DFT results

With r2SCAN, we obtain for the (102) surface of tetragonal WSi (space group P4/mmm) a surface energy γ of 2.75 J m-2.
With r2SCAN, we obtain for rhombohedral La₂NS (space group R3̄m) a mean atomic volume of 21.9 Å^3/atom.
With HSE06+D3, we obtain for Rb11SbTe4 (space group I4/m) a theoretical bandgap of 1.37 eV.
Calculations on orthorhombic AlMgCu₂LiTe₄ (space group Pnma) with r2SCAN yield a mean atomic volume of 25.8 Å^3/atom.
Calculations on the (130) surface of orthorhombic Os₂Re₂ZrY (space group Cmc2₁) with r2SCAN yield a surface energy γ of 2.62 J m-2.
Calculations on the (001) surface of monoclinic Al₂Ti₆Ge₄C₃ (space group C2/c) with r2SCAN yield a workfunction of 4.77 eV.
With r2SCAN+U+rVV10, we obtain for monoclinic NiSr₂F₆ (space group P2₁/c) a formation enthalpy of -3.60 eV per atom.
With RPBE, we obtain for the (102) surface of tetragonal AlZnMn₂ (space group P4/mmm) (slab: large) a H adsorption energy (RPBE) of -0.47 eV, a N adsorption energy (RPBE) of -0.56 eV and a RPBE adsorption energy of H relative to that of N of 0.09 eV.
With HSE06, we obtain for wurtzite beryllium telluride a net magnetization of 0.00 μ_B/atom.
Calculations on Ti3WN5 (space group Cmmm) with r2SCAN yield a formation enthalpy of -1.36 eV per atom.
Calculations on CdZnF4 (space group I41/a) with r2SCAN yield a theoretical bandgap of 4.19 eV.
Calculations on Sc2Zr3Pb2B8 (space group P-6m2) with PBEsol yield a net magnetization of 0.00 μ_B/atom.